Simulation summary

At the r2SCAN level, a Va_Y⁰ center in Y₂Pt₉Ag (space group P4/mmm, no. 123) (24-atom simulation cell) shows a density of states within about 0.4 eV of the Fermi level of 0.833 states/eV per atom.

According to HSE06, a Va_Ti⁰ center in TiNi₂Ga (space group P4/mmm, no. 123) (32-atom simulation cell) has a density of states within about 0.4 eV of the Fermi level of 0.484 states/eV per atom.

At the r²SCAN+SOC level, a Ta_W center (site 1 of 2) in ordered W₀.₈Mo₀.₂C (space group P-6m2, no. 187) (sublattice concentration 1/16) shows a density of states within about 0.4 eV of the Fermi level of 0.187 states/eV per atom.

According to PBEsol, Zr₂In₉ (space group P-3m1, no. 164) has a density of states within about 0.4 eV of the Fermi level of 0.441 states/eV per atom.

According to r2SCAN, a Cu_Co center (site 1 of 2) in Ti₂IrRhCo₂Al₂ (space group P-4m2, no. 115) (sublattice concentration 1/8) (remark: doubtful) has a density of states within about 0.4 eV of the Fermi level of 0.367 states/eV per atom, a spin polarisation near the Fermi level of 57.95 %, a net spin moment of the cell of 6.064 μB and a largest spin moment on one atom of 1.346 μB.

At the r2SCAN level, an As_Se center (site 4 of 7) in Mo₃VSe₇Te (space group P3m1, no. 156) (sublattice concentration 1/21) shows a density of states within about 0.4 eV of the Fermi level of 0.199 states/eV per atom, a spin polarisation near the Fermi level of 18.56 %, a net spin moment of the cell of 2.589 μB and a largest spin moment on one atom of 1.007 μB.

According to PBEsol, a Si_Fe center in L12 Fe₃Ge (sublattice concentration 1/24) has a density of states within about 0.4 eV of the Fermi level of 0.944 states/eV per atom, a spin polarisation near the Fermi level of -37.11 %, a net spin moment of the cell of 42.63 μB and a largest spin moment on one atom of 2.522 μB.

According to rev-vdW-DF2, a Hᵢ⁰ center in Al₃N₂As (space group P6₃mc, no. 186) (48-atom simulation cell) has a density of states within about 0.4 eV of the Fermi level of 0.082 states/eV per atom.

At the HSE03 level, TiTa₅Pt₂ (space group P-4m2, no. 115) shows a density of states within about 0.4 eV of the Fermi level of 0.666 states/eV per atom.

According to r2SCAN, an Al_Si center in TiRuSi (space group Pnma, no. 62) (sublattice concentration 1/8) has a density of states within about 0.4 eV of the Fermi level of 0.460 states/eV per atom.

At the r2SCAN level, a Cᵢ⁰ center in La₂Zn₅Al₃ (space group P-4m2, no. 115) (30-atom simulation cell) shows a density of states within about 0.4 eV of the Fermi level of 0.391 states/eV per atom.

At the MVS level, a Cd_Al center (next to 6 Ag, 7 Al and 1 Y) in YAg₅Al₇ (space group C2, no. 5) (sublattice concentration 1/14) shows a density of states within about 0.4 eV of the Fermi level of 0.229 states/eV per atom.

At the optPBE-vdW level, a La_Np center in NpH₃ (space group P-3m1, no. 164) (sublattice concentration 1/12) shows a density of states within about 0.4 eV of the Fermi level of 0.844 states/eV per atom, a spin polarisation near the Fermi level of 8.40 %, a net spin moment of the cell of 3.813 μB and a largest spin moment on one atom of 3.533 μB.

According to PBEsol, TiAlTa₂C₄ (space group P2/m, no. 10) has a density of states within about 0.4 eV of the Fermi level of 0.228 states/eV per atom.

At the LDA level, HfScGe2Sb2 (space group Imma) shows a density of states within about 0.4 eV of the Fermi level of 0.465 states/eV per atom.

At the HISS level, a Ba_La center in CaLaPdCu (space group F-43m, no. 216) (sublattice concentration 1/8) shows a density of states within about 0.4 eV of the Fermi level of 0.532 states/eV per atom.